Simulation summary

[r2SCAN+rVV10] a single N adatom on Cu(110) (remark: this method missed its lab check on barriers): hopping diffusion barrier in the easiest direction = 0.396 eV, hopping diffusion barrier in the second easiest direction = 1.042 eV
[RPBE] one Ir adatom on pseudomorphic 2 ML Ir/Ru(0001) (remark: not checked against measurements; the added element's arrangement is assumed): hopping diffusion barrier in the easiest direction = 0.439 eV
[GGA-PBEsol] Cu monomer on Mo(110) with a quarter of the first-layer atoms replaced by Mn (remark: not checked against measurements; the added element's arrangement is assumed): hopping diffusion barrier in the easiest direction = 0.409 eV
[r2SCAN+rVV10] isolated Cu adatom on W(110) under 1.5% biaxial tensile strain (remark: not checked against measurements): hopping diffusion barrier in the easiest direction = 0.338 eV